Simulation summary

| formula | system | method | remark | result |
|---|---|---|---|---|
| amorphous SiO2 with 4.1 OH per nm² | etch step (*O)2SiF2 + H2S(g) → (*O)SiF2(SH) + *OH (H2S breaking the Si-O back bond; once the site has reacted with 1 HF), at the Si that starts bonded to F at 1.57, F at 1.58, O at 1.60 and O at 1.61 Å, whose 1.61 Å bond breaks, 1.45 nm² cell | transition-state theory on HSE06-D3(BJ)//r2SCAN+rVV10 | r2SCAN+rVV10 missed its lab check on barriers; one patch of a glass that a learned potential made; one site of one small amorphous model; the surface is metastable, as it has a lower form | log10 of the rate of passage through the TS in s⁻¹ per free site from the gas-phase reactant at 1 Torr and 25 °C -20.4; log10 of the rate of passage through the TS in s⁻¹ per free site from the gas-phase reactant at 1 Torr and 250 °C -10.8; log10 of the rate of passage through the TS in s⁻¹ per free site from the gas-phase reactant at 1 Torr and 600 °C -5.6; log₁₀[k(25 °C)/s⁻¹] for reaction from the adsorbed complex -17.0; log₁₀[k(250 °C)/s⁻¹] for reaction from the adsorbed complex -4.9; log₁₀[k(600 °C)/s⁻¹] for reaction from the adsorbed complex 1.6 |
| clean strained Si(001)-(2×1), ε∥ = −1.5% | reaction PH3(g) → PH2* + H* (dissociative adsorption) at the two atoms of one dimer (bare Si and bare Si), surface supercell of 2.29 nm² | transition-state theory on HSE06-D3(BJ)//r2SCAN+rVV10 | r2SCAN+rVV10 missed its lab check on barriers | log rate (base 10, s⁻¹ per free site) with the gas at 1 Torr as the initial state, at 1000 °C 4.7; lg(k/s⁻¹), adsorbed state → TS, at 400 °C 6.8; lg(k/s⁻¹), adsorbed state → TS, at 600 °C 8.2; lg(k/s⁻¹), adsorbed state → TS, at 800 °C 9.0; lg(k/s⁻¹), adsorbed state → TS, at 1000 °C 9.6 |
| otherwise H-covered Si(001)-2×1 | reaction H2O(g) → OH* + H* (dissociative adsorption) at the two atoms of one dimer (bare Ge and bare Ge), 2.36 nm² cell | transition-state theory on ωB97M-V//r2SCAN+rVV10 | r2SCAN+rVV10 missed its lab check on barriers | log rate (base 10, s⁻¹ per free site) with the gas at 1 Torr as the initial state, at 400 °C 1.1; log rate (base 10, s⁻¹ per free site) with the gas at 1 Torr as the initial state, at 600 °C 1.4; log rate (base 10, s⁻¹ per free site) with the gas at 1 Torr as the initial state, at 800 °C 1.7; log rate (base 10, s⁻¹ per free site) with the gas at 1 Torr as the initial state, at 1000 °C 1.9; lg(k/s⁻¹), adsorbed state → TS, at 400 °C 6.4; lg(k/s⁻¹), adsorbed state → TS, at 600 °C 7.7 |